Crystal  System  Method  Remark  ¹¹⁵In C_Q [MHz]
low-density a-InGaZnO4 (ρ = 5.53 g/cm³)  In atom (bonded to 5 O; 3.17 Å from the defect) at interstitial H (charge -1; as H on metal; nearest metals Zn at 1.6 Å, Ga at 2.0 Å, Zn at 3.0 Å, Zn at 3.1 Å and In at 3.2 Å)  HSE06 on r²SCAN geometries  such values missed their lab check, which had only other elements; a learned potential made the glass; usually not the lowest form at this charge  172